First-principles data

- HfZrCrN3 (space group P3m1, #156), neutral Cr vacancy, 24-atom supercell, referenced to the pure elements: SevenNet-l3i5 (machine-learned potential) formation energy 0.28 eV
- Fe2Ni3 (space group C2/m), (100) surface, 3.6 Å film: MACE-MPA-0 (machine-learned potential) surface energy 2.06 J/m²
- Al2PAs (space group R3m, #160): DFT (LDA) calculated smallest direct gap 1.970 eV
- Cs2PbCdBr3Cl3 (space group Pmmm): DFT (PBEsol) electron effective mass 0.33 electron masses